First-principles data

BaPd2Si4 in I4/mmm; r2SCAN; average QTAIM atomic volume of Ba 26.7 Å3; average QTAIM atomic volume of Pd 23.6 Å3; average QTAIM atomic volume of Si 18.8 Å3
Ce3PdS6 in Cmc21; r2SCAN; average QTAIM atomic volume of Ce 18.7 Å3; average QTAIM atomic volume of Pd 21.0 Å3; average QTAIM atomic volume of S 25.8 Å3
Pd4Ag3Zn in I4/mmm; r2SCAN; average QTAIM atomic volume of Pd 16.6 Å3; average QTAIM atomic volume of Ag 15.5 Å3; average QTAIM atomic volume of Zn 11.8 Å3
CuScSe2 in P2/m; r2SCAN; average QTAIM atomic volume of Cu 13.9 Å3; average QTAIM atomic volume of Sc 10.8 Å3; average QTAIM atomic volume of Se 29.3 Å3